Computed values

dissociative electron attachment to gas-phase CrI$_{2}$ yielding I⁻ and CrI was studied in B2GP-PLYP-D3(BJ)//ωB97X-D3(BJ) (remark: not checked against measurements), where its thermochemical threshold E$_{th}$(0 K) equals -0.54 eV. the gas-phase dissociative ionization e⁻ + MoO2Cl(OtBu) → MoOCl(OtBu) + O⁺ + 2 e⁻ was studied in PBE0-D3(BJ)//ωB97X-D3(BJ) (remark: not checked against measurements), where its thermochemical threshold E$_{th}$(0 K) equals 19.98 eV. e + TiOCl$_{2}$ → Cl + TiOCl+ + 2e (dissociative ionization, gas phase) was studied in ωB97M-V//ωB97X-D3(BJ) (remark: not checked against measurements), where its thermochemical threshold E$_{th}$(0 K) equals 12.58 eV. Within B2GP-PLYP-D3(BJ)//ωB97X-D3(BJ), the gas-phase ion-pair formation e⁻ + Zr(CH2Ph)Cl3 → ZrCl3⁻ + CH2Ph⁺ + e⁻ (remark: not checked against measurements; a ground state's spin is unsure; spin-contaminated) is found to have a thermochemical threshold E$_{th}$(0 K) of 8.70 eV. the gas-phase dissociative electron attachment e⁻ + Ta(CH2Ph)Cl4 → Ta(CH2Ph)Cl3⁻ + Cl was studied in r²SCAN-D4//ωB97X-D3(BJ) (remark: not checked against measurements), where its thermochemical threshold E$_{th}$(0 K) equals 2.05 eV. Within ωB97M-V//ωB97X-D3(BJ), the gas-phase dissociative electron attachment e⁻ + Ga(NCO)2 → Ga(NCO) + NCO⁻ (remark: not checked against measurements) is found to have a thermochemical threshold E$_{th}$(0 K) of -1.54 eV. Within ωB97M-V//ωB97X-D3(BJ), the gas-phase dissociative ionization e⁻ + Ga(hfac) → Ga⁺ + hfac + 2 e⁻ (hfac: hexafluoroacetylacetonato) (remark: not checked against measurements) is found to have a thermochemical threshold E$_{th}$(0 K) of 10.49 eV. e + SrBr$_{2}$ → Br + SrBr+ + 2e (dissociative ionization, gas phase) was studied in CCSD(T)//ωB97X-D3(BJ) (remark: not checked against measurements), where its thermochemical threshold E$_{th}$(0 K) equals 9.91 eV. Within ωB97M-V//ωB97X-D3(BJ), the dipolar dissociation (DD) channel e⁻ + LaCl$_{2}$Br → Br⁻ + [LaCl$_{2}$]⁺ + e⁻ (gas phase) (remark: not checked against measurements) is found to have a thermochemical threshold E$_{th}$(0 K) of 7.31 eV. the gas-phase dissociative electron attachment e⁻ + AlH2(tBu) → AlH2⁻ + tBu was studied in CCSD(T)//ωB97X-D3(BJ) (remark: not checked against measurements), where its thermochemical threshold E$_{th}$(0 K) equals 1.83 eV. Within B2GP-PLYP-D3(BJ)//ωB97X-D3(BJ), the gas-phase ion-pair formation e⁻ + SeH(NHMe) → SeH⁻ + NHMe⁺ (rearranged) + e⁻ (remark: not checked against measurements) is found to have a thermochemical threshold E$_{th}$(0 K) of 6.04 eV. Within r²SCAN-D4//ωB97X-D3(BJ), the gas-phase dissociative ionization e⁻ + AlMe2(OAc) → AlMe2 + OAc⁺ (rearranged) + 2 e⁻ (remark: not checked against measurements) is found to have a thermochemical threshold E$_{th}$(0 K) of 13.63 eV. Within r²SCAN-D4//ωB97X-D3(BJ), CH$_{3}$⁺ formation from an isolated C$_{2}$H$_{6}$ molecule (e⁻ + C$_{2}$H$_{6}$ → CH$_{3}$ + CH$_{3}$⁺ + 2e⁻) (parent molecule: ethane) is found to have a thermochemical threshold E$_{th}$(0 K) of 13.61 eV. Within B2GP-PLYP-D3(BJ)//ωB97X-D3(BJ), the gas-phase electron-impact dissociative ionization e + RuF2Cl2 → RuF2Cl⁺ + Cl + 2e (remark: not checked against measurements; a ground state's spin is unsure) is found to have a thermochemical threshold E$_{th}$(0 K) of 12.34 eV. Within PBE0-D3(BJ)//ωB97X-D3(BJ), the gas-phase ion-pair formation e⁻ + GeH2(iPr) → GeH2⁻ + iPr⁺ + e⁻ (remark: not checked against measurements) is found to have a thermochemical threshold E$_{th}$(0 K) of 8.10 eV. the gas-phase dissociative ionization e⁻ + W(CO)3(PH3) → W(CO)2(PH3)⁺ + CO + 2 e⁻ was studied in ωB97M-V//ωB97X-D3(BJ) (remark: not checked against measurements; far from the other functionals; a ground state's spin is unsure), where its thermochemical threshold E$_{th}$(0 K) equals 9.12 eV. Within CCSD(T)//ωB97X-D3(BJ), the gas-phase dissociative electron attachment e⁻ + AsH2(SH) → AsH2⁻ + SH (remark: not checked against measurements) is found to have a thermochemical threshold E$_{th}$(0 K) of 1.28 eV. Within B2GP-PLYP-D3(BJ)//ωB97X-D3(BJ), the gas-phase dissociative electron attachment e⁻ + BH(NMe2) → BH⁻ + NMe2 (remark: not checked against measurements) is found to have a thermochemical threshold E$_{th}$(0 K) of 4.61 eV. Within ωB97M-V//ωB97X-D3(BJ), the gas-phase ion-pair formation e⁻ + TiCl4(PMe3) → TiCl4⁻ + PMe3⁺ + e⁻ (remark: not checked against measurements) is found to have a thermochemical threshold E$_{th}$(0 K) of 5.51 eV. the gas-phase dissociative ionization e⁻ + HfCl3(NMe2) → HfCl2(NMe2) + Cl⁺ + 2 e⁻ was studied in r²SCAN-D4//ωB97X-D3(BJ) (remark: not checked against measurements), where its thermochemical threshold E$_{th}$(0 K) equals 18.31 eV. Within r²SCAN-D4//ωB97X-D3(BJ), e + TaF$_{5}$(NH$_{3}$) → F + TaF$_{4}$(NH$_{3}$)+ + 2e (dissociative ionization, gas phase) (remark: not checked against measurements) is found to have a thermochemical threshold E$_{th}$(0 K) of 12.75 eV. the gas-phase ion-pair formation e⁻ + RuCpEt(CO) → RuCp(CO)⁺ + C2H5⁻ + e⁻ was studied in B2GP-PLYP-D3(BJ)//ωB97X-D3(BJ) (remark: not checked against measurements), where its thermochemical threshold E$_{th}$(0 K) equals 9.89 eV. Within ωB97M-V//ωB97X-D3(BJ), the gas-phase electron-impact dissociative ionization RhOF + e⁻ → F⁺ + RhO + 2e⁻ (remark: not checked against measurements) is found to have a thermochemical threshold E$_{th}$(0 K) of 21.55 eV. dissociative electron attachment to gas-phase AlH$_{2}$Br yielding AlHBr⁻ + H was studied in r²SCAN-D4//ωB97X-D3(BJ) (remark: not checked against measurements), where its thermochemical threshold E$_{th}$(0 K) equals 1.84 eV. the gas-phase dissociative ionization e⁻ + AlCl2(NHMe) → AlCl2⁺ + NHMe + 2 e⁻ was studied in CCSD(T)//ωB97X-D3(BJ) (remark: not checked against measurements), where its thermochemical threshold E$_{th}$(0 K) equals 12.14 eV. dissociative electron attachment to gas-phase WOBr$_{2}$ yielding WOBr⁻ + Br was studied in CCSD(T)//ωB97X-D3(BJ) (remark: not checked against measurements; some of this molecule's thresholds have a large triples correction; a ground state's spin is unsure), where its thermochemical threshold E$_{th}$(0 K) equals 2.05 eV. Within CCSD(T)//ωB97X-D3(BJ), e + TiClI → Cl + TiI+ + 2e (dissociative ionization, gas phase) (remark: not checked against measurements) is found to have a thermochemical threshold E$_{th}$(0 K) of 11.91 eV. Within ωB97M-V//ωB97X-D3(BJ), the gas-phase DEA channel YBr$_{2}$(NH$_{2}$) + e⁻ → YBr$_{2}$⁻ + NH$_{2}$ (remark: not checked against measurements) is found to have a thermochemical threshold E$_{th}$(0 K) of 2.70 eV. Within PBE0-D3(BJ)//ωB97X-D3(BJ), the gas-phase dissociative ionization e⁻ + PMe2(iPr) → PMe2⁺ + iPr + 2 e⁻ (remark: not checked against measurements) is found to have a thermochemical threshold E$_{th}$(0 K) of 10.72 eV. Within r²SCAN-D4//ωB97X-D3(BJ), the gas-phase DEA channel Sn(OH)$_{2}$ + e⁻ → Sn(OH)⁻ + OH (remark: not checked against measurements) is found to have a thermochemical threshold E$_{th}$(0 K) of 3.08 eV. Within r²SCAN-D4//ωB97X-D3(BJ), the gas-phase ion-pair formation e⁻ + SiMe(OMe) → SiMe⁺ + OCH3⁻ + e⁻ (remark: not checked against measurements) is found to have a thermochemical threshold E$_{th}$(0 K) of 10.25 eV. Within B2GP-PLYP-D3(BJ)//ωB97X-D3(BJ), the gas-phase dissociative ionization e⁻ + Sb(SiH3)3 → Sb(SiH3)2 + SiH3⁺ + 2 e⁻ (remark: not checked against measurements) is found to have a thermochemical threshold E$_{th}$(0 K) of 10.57 eV.